compound & symmetry & system & theory & remark & result \\
\hline
Rh & Fm-3m, No. 225 & suspended (110)-oriented film, 2.29 nm in thickness,, 17 atomic layers & RPBE on rescaled r2SCAN geometries & not checked against measurements & energy ΔE above the bulk crystalline phase (T = 0 K) 0.163 eV/atom; excess energy normalized by the nominal surface area at 0 K 2.12 J m⁻² \\
Pd2Si & P-62m, No. 189 & suspended (10-10)-oriented film, 1.12 nm in thickness,, 14 atomic layers, both faces Pd-terminated and cut 0.34 Å above the next Si layer & PBEsol on rescaled r2SCAN geometries & not checked against measurements & energy ΔE above the bulk crystalline phase (T = 0 K) 0.267 eV/atom; excess energy normalized by the nominal surface area at 0 K 1.72 J m⁻² \\
TiN & Fm-3m & free-standing 0.96 nm diameter [100] nanowire, 32 atoms per repeat, as Ti16N16 & r²SCAN & not checked against measurements; magnetic here, unlike the bulk, perhaps spuriously & energy ΔE above the bulk crystalline phase (T = 0 K) 0.468 eV/atom; excess energy normalized by the nominal surface area at 0 K 1.89 J m⁻² \\
IrAl & Pm-3m, No. 221 & suspended (111)-oriented film, 3.03 nm in thickness,, 35 atomic layers, both faces Al-terminated & RPBE on rescaled r2SCAN geometries & not checked against measurements & excess energy with respect to bulk at 0 K with metallic aluminum as the reference for surplus atoms 0.063 eV/atom; nominal-area surface energy γ (0 K, excess atoms at the chemical potential of bulk Al metal) 1.11 J m⁻² \\
Al & Fm-3m, No. 225 & free-standing wire, 0.95 nm across and running along [111],, 31 atoms per repeat & RPBE on rescaled r2SCAN geometries & not checked against measurements & energy ΔE above the bulk crystalline phase (T = 0 K) 0.412 eV/atom; excess energy normalized by the nominal surface area at 0 K 0.95 J m⁻² \\
Co & P63/mmc, No. 194 & free-standing wire, 0.61 nm across and running along [2-1-10],, 7 atoms per repeat & r2SCAN on rescaled PBEsol geometries & not checked against measurements & energy ΔE above the bulk crystalline phase (T = 0 K) 1.162 eV/atom; excess energy normalized by the nominal surface area at 0 K 2.71 J m⁻² \\
Ru2Si & Pnma, No. 62 & free-standing wire, 0.45 nm across and running along [010],, 5 atoms per repeat, as Ru3Si2 & r²SCAN & not checked against measurements; magnetic here, unlike the bulk, perhaps spuriously & energy ΔE above the bulk crystal at T = 0 K with diamond-phase Si as the reservoir for atoms in excess of stoichiometry 1.836 eV/atom; surface energy per nominal area at 0 K (excess atoms referenced to diamond-cubic Si) 2.57 J m⁻² \\
TaN & P-6m2, No. 187 & free-standing wire, 1.14 nm across and running along [2-1-10],, 28 atoms per repeat, as Ta14N14 & PBEsol on rescaled r2SCAN geometries & not checked against measurements & energy ΔE above the bulk crystalline phase (T = 0 K) 0.829 eV/atom; excess energy normalized by the nominal surface area at 0 K 3.56 J m⁻² \\